Calculated properties

## a-In-Ga-O (cation ratio In:Ga = 2:1), In atom (bonded to 6 O; 3.91 Å from the defect) at an O vacancy holding two H (charge 0; as two H on metals; the missing O was bonded to 2 In and 1 Ga; nearest metals Ga at 1.9 Å, In at 2.0 Å, In at 2.1 Å, In at 3.4 Å and In at 3.8 Å)
LAK on r²SCAN geometries results
remark: such values missed their lab check, which had only other elements; a learned potential made the glass; the structure isn't a minimum in HSE06; includes a lasting rearrangement of the glass
¹¹⁵In nuclear quadrupole coupling constant (C_Q): 201 MHz